DFT results

InGa2P2Sb in Imm2, (100) facet, 8.1 Å film; HLE16; theoretical smallest direct gap 1.401 eV
KAg2PSe4 in I-42m, (100) facet, 13.7 Å film; DFT (PBEsol); electron affinity 3.75 eV